Calculated properties

formula, case, functional, remark, result
"fluorine incorporated interstitially at the coincidence phase boundary between (110)-oriented tetragonal MoSi2 and Si-terminated, (111)-oriented cubic (3C) SiC", "solute coverage 1 atom per 0.71 nm², 4:9 coincidence cell, 0.1° rotation, SiC strained -2% and -2.3%", DFT-r2SCAN, "this method missed its lab check; an idealized interface, with no sites tried inside the SiC", "Δ(2γ_int) per solute atom in the Rice-Wang model, solute on the MoSi2 fracture surface (negative = embrittling) -1.51 eV; change in work of separation per unit area, solute on the MoSi2 fracture surface -0.34 J/m^2"
P segregated at the Σ9 (221)[1-10] symmetric tilt grain boundary in bcc Mo, one solute per 0.89 nm² of boundary area, DFT-r2SCAN, only its sign was checked against measurements, "Rice-Wang change in work of separation per solute atom, solute at its most stable site on either fracture surface (negative if embrittling) -0.53 eV; Δ(2γ_int), solute at its most stable site on either fracture surface -0.10 J/m^2"
O impurity at the coincidence-matched Ir(111)/bilayer-graphene heterointerface, "one solute atom per 0.83 nm², matched at 13:16 surface cells, rotated by 13.9°, graphene strained by -0.5% and -0.5%", rev-vdW-DF2, "the same calculation in r2SCAN missed its lab check; an idealized interface, with no sites tried inside the graphene", "solute-induced change in the work of separation per solute atom in the Rice-Wang model, solute on the Ir side after fracture (negative = embrittling) -0.22 eV"
Zr at the Σ13 (320) symmetric tilt grain boundary about [001] in fcc Cu, one solute per 0.69 nm² of boundary area, RPBE, only its sign in r2SCAN was checked against measurements, "Rice-Wang change in work of separation per solute atom, solute at its most stable site on either fracture surface (negative if embrittling) 1.06 eV"
B interstitial in the (131) twin boundary of TiSi2 with the C54 structure, "1 solute atom per 0.73 nm², axes chosen with a < b < c", DFT-r2SCAN, not checked against measurements, "Rice-Wang change in work of separation per solute atom, solute at its most stable site on either fracture surface (negative if embrittling) -0.43 eV; Δ(2γ_int), solute at its most stable site on either fracture surface -0.09 J/m^2; free-surface segregation energy ΔE_seg^FS in TiSi2, relative to the solute on an interstitial bulk site, for the most stable site on either fracture surface (negative = segregation favored) -0.75 eV"
Si replacing Ni at the coincidence heterointerface of NiAl(110) and the Ta-terminated (0001) face of WC-prototype TaN, "solute coverage 1 atom per 1.51 nm², 13:20 coincidence cell, 16.1° rotation, TaN strained 1.5% and -0.6%", RPBE, "the same calculation in r2SCAN missed its lab check; an idealized interface, with no sites tried inside the TaN; the conductor would break within itself first", "Δ(2γ_int) per solute atom in the Rice-Wang model, solute on the TaN fracture surface (negative = embrittling) -0.25 eV"
Cl at the Ir(111)/TaN(0001) coincidence interface with Ta-terminated WC-type TaN, "solute coverage 1 atom per 1.02 nm², 16:13 coincidence cell, 13.9° rotation, TaN strained 2.7% and 2.7%", DFT-r2SCAN, "this method missed its lab check; an idealized interface, with no sites tried inside the TaN; the host has moments that may be an artifact; the conductor would break within itself first", "solute-induced change in the work of separation per solute atom in the Rice-Wang model, solute on the Ir side after fracture (negative = embrittling) -4.99 eV; change in work of separation per unit area (solute on the Ir fracture surface) -0.78 J/m^2"
Ge at the coincidence interface of Cu(111) with N-terminated TiN(111), "one solute atom per 0.66 nm², matched at 4:3 surface cells, rotated by 30°, TiN strained by -2.4% and -2.4%", RPBE, "the same calculation in r2SCAN missed its lab check; an idealized interface, with no sites tried inside the TiN", "Δ(2γ_int) per solute atom in the Rice-Wang model, solute on the TiN fracture surface (negative = embrittling) -1.39 eV"
Co at the coincidence interface of Rh(111) with Si-terminated 3C-SiC(111), "one solute atom per 0.75 nm², matched at 4:3 surface cells, rotated by 30°, SiC strained by 0.7% and 0.7%", DFT-r2SCAN, "this method missed its lab check; an idealized interface, with no sites tried inside the SiC; may not be fully relaxed; the conductor would break within itself first; includes a transfer of charge that parted faces wouldn't have", "Δ(2γ_int) per solute atom in the Rice-Wang model, solute on the SiC fracture surface (negative = embrittling) 0.46 eV; change in work of separation per unit area, solute on the SiC fracture surface 0.10 J/m^2"
S at the Σ9 (114)[1-10] symmetric tilt grain boundary in fcc Ir, one solute atom per 1.25 nm², DFT-PBEsol, only its sign in r2SCAN was checked against measurements; the parted cell's thin grains changed as it relaxed, "Rice-Wang change in work of separation per solute atom, solute left in its as-cleaved position (negative if embrittling) -3.20 eV"
fluorine impurity at the (10-11)[1-210] symmetric tilt boundary in hexagonal close-packed ruthenium, one solute per 0.66 nm² of boundary area, DFT-PBEsol, only its sign in r2SCAN was checked against measurements, "Rice-Wang change in work of separation per solute atom, solute at its most stable site on either fracture surface (negative if embrittling) -4.71 eV"
S substituting for Ni at the coincidence interface of Si-terminated NiSi2(111) with Ti-terminated TiN(111), "solute coverage 1 atom per 0.88 nm², 7:12 coincidence cell, 10.9° rotation, TiN strained -2.8% and -2.8%", DFT-PBEsol, "the same calculation in r2SCAN missed its lab check; an idealized interface, with no sites tried inside the TiN; the conductor would break within itself first", "Δ(2γ_int) per solute atom in the Rice-Wang model, solute on the TiN fracture surface (negative = embrittling) -2.62 eV"